Computed values

DFT-PBEsol run on YIr2B2 (Fddd) finished: D(E) averaged from about 0.2 eV below to about 0.2 eV above EF = 0.469 states/eV per atom
DFT-r2SCAN run on Ga5NSb4 (Cm) finished: D(E) averaged from about 0.2 eV below to about 0.2 eV above EF = 0.074 states/eV per atom
DFT-HSE06 run on alpha-ThSi2-type LaGe2, uniaxial strain ∥ [001]: +1.5% (remark: doubtful) finished: D(E) averaged from about 0.2 eV below to about 0.2 eV above EF = 0.280 states/eV per atom
rev-vdW-DF2 run on ZrAu5Sb (P4/mmm) finished: D(E) averaged from about 0.2 eV below to about 0.2 eV above EF = 0.542 states/eV per atom